{"compound": "CaLa", "space_group": "P4/mmm", "method": "r²SCAN+D4", "remark": "doubtful: the cell and its end members may not have kept one structure", "mixing energy relative to Ca and La in the Fm-3m structure [meV atom⁻¹]": 130.3}